Calculated properties

| formula | space group | case | experiment | functional | remark | result |
|---|---|---|---|---|---|---|
| tungsten molybdenum silicide W9Mo2Si16 | P1 | near pair | - | WC | doubtful: it includes the strain energy of another functional's geometry | E_int of the pair (< 0 for attraction) -1.571 eV |
| Sn2GeSi3C2 | Pmm2 | - | - | DFT-r2SCAN | - | a-axis length 3.520 Å; length of lattice vector b 3.806 Å; lattice constant c 10.78 Å; theoretical density 4.809 g/cm^3; mean nearest-neighbour distance 2.183 Å; mean interatomic distance between germanium and its 4 nearest neighbouring atoms 2.104 Å |
| Zn3AsBr2I | Pm | neutral bromine on the arsenic site, calculated in a cell of 28 atoms | - | DFT-HSE06 | - | computed widest DOS gap near the Fermi level E_F 1.572 eV; computed HOMO-LUMO gap 1.572 eV |
| Co2Cu5 intermetallic | Immm | - | - | PET-OMat-S (machine-learned potential) | - | ΔH_f 0.14 eV/atom |
| reidite (zirconium(IV) silicate) | I41/a | zinc atom occupying a silicon lattice site, on 1 of 8 sublattice sites | - | DFT-PBEsol | - | total magnetic moment per cell 2 μB; highest spin magnetic moment among all atomic sites 0.238 μB |
| CoNi intermetallic | P-6m2 | (11-20) surface plane, 6.1 Å thin film | - | DFT-PBEsol | - | magnetic moment 1.27 μ_B/atom |
| HgBr2 | P-3m1 | sheet, 2 layers | - | DFT (LDA) | - | ionization potential 7.12 eV |
| tantalum tungsten nitride TaWN | P4/nmm | antimony atom occupying a tantalum lattice site, on 1 of 8 sublattice sites | - | DFT-r2SCAN | - | DOS within ~0.4 eV of E_F 0.248 states/eV per atom |
| (001)-oriented TeSe surface | P212121 | 11.2 Å thin film | bulk Se0.5Te0.5 (alloy, P3121): optical gap = 0.75 eV (approximate, nominal composition, optical absorption) | HSE12s | - | computed energy gap 1.09 eV |
| iridium copper oxide Ir2CuO6 | P42/mnm | (100) surface plane, 6.7 Å thin film | - | SOGGA | - | workfunction 6.34 eV |
| calcium palladium arsenide CaPdAs2 | P21/m | neutral helium interstitial, 32-atom supercell, referenced to the pure elements | - | AM05 | doubtful: it includes the strain energy of another functional's geometry | formation enthalpy 1.14 eV |
| CaAg2Zn2 intermetallic | I4/mmm | neutral missing silver atom, 25-atom supercell, referenced to the pure elements | - | DFT-r2SCAN | - | formation enthalpy 0.95 eV |
| Hf2CN4 | P-3m1 | - | - | LAK | doubtful: it includes the strain energy of another functional's geometry | ΔH_f -1.37 eV/atom |
| Hf4RuZn3 intermetallic | P4/mmm | - | - | SG4 | doubtful: it includes the strain energy of another functional's geometry | ΔH_f -0.34 eV/atom |
| tantalum molybdenum rhenium selenide TaMoReSe6 | Cm | 2D sheet, 2 layers thick | - | r²SCAN+rVV10 | doubtful | ionization potential 5.17 eV |
| Ti2Pt3S5Se5 | P3m1 | neutral S vacancy (site 3 of 5), 45-atom cell | - | r²SCAN+D3(BJ) | - | DOS within ~0.4 eV of E_F 0.307 states/eV per atom |
| cesium antimonide Cs2Sb | Pnma | neutral missing cesium atom (11-fold site), calculated in a cell of 48 atoms | - | DFT-HSE06 | - | computed widest DOS gap near the Fermi level E_F 0.559 eV; total magnetic moment per cell 1 μB |
| ScIr2Ga7 intermetallic | Fmmm | aluminum atom occupying a gallium lattice site (4-fold site), on 1 of 21 sublattice sites | - | DFT-PBEsol | - | substitutional energy -0.21 eV |
| ZrGa2Al3 | C2/c | (001) surface, 11.7 Å film | - | r²SCAN+SOC | - | DOS within ~0.2 eV of E_F 0.308 states/eV per atom |
| Y2PdGa intermetallic | P4/mmm | (110) surface plane, 4.9 Å thin film | - | r²SCAN+SOC | - | workfunction 3.39 eV |
| Y3Ag2Si4 | C2/m | (010) surface, 4.2 Å film | - | DFT-HSE06 | doubtful: it includes the strain energy of another functional's geometry | E_surf 1.14 J m-2 |
| In8TeS2Se5 | P3m1 | neutral missing indium atom (site 7 of 8), 48-atom supercell, referenced to the pure elements | - | r²SCAN+D3(BJ) | - | formation enthalpy 3.26 eV |
| Mg6Pt8ZnCd intermetallic | Cmmm | - | - | MACE-MPA-0 (machine-learned potential) | - | cell volume per atom 15.9 Å3/atom |
| gadolinium molybdenum oxide Gd6MoO12 | R-3 | nitrogen atom occupying an oxygen lattice site (next to 4 Gd), N doping level: 8.33% | - | DFT-r2SCAN | doubtful | total magnetic moment per cell 41 μB; highest spin magnetic moment among all atomic sites 6.744 μB |